Computed values

When O migration by the interstitial mechanism in Ti3SiC2 (P63/mmc) (at rest O takes a site of C and pushes that atom out, at the highest saddle for diffusion in three dimensions, O next to 1 C and 4 Ti) is calculated with r2SCAN, the shortest O-C interatomic distance is 1.69 angstrom, the shortest O-Ti interatomic distance is 1.90 angstrom, the d(O–nearest ideal C site) is 1.55 angstrom and the jump length of O is 1.47 angstrom.